First-principles data

Pt2Ni3Cu (P2/m), (001) surface, 12.5 Å film; PET-OMat-S (machine-learned potential); surface energy per unit area: 1.52 J/m²
alpha-HGaO2 (Pnma), (010) surface, 6.0 Å film; MACE-MPA-0 (machine-learned potential); surface energy per unit area: 0.95 J/m²